* Te3SeO12 (No. 83), under 5 GPa pressure: DFT-PBEsol volume per atom 12 Å3/atom
* BiRuO3 (No. 160): MACE-MPA-0 (machine-learned potential) volume per atom 13 Å3/atom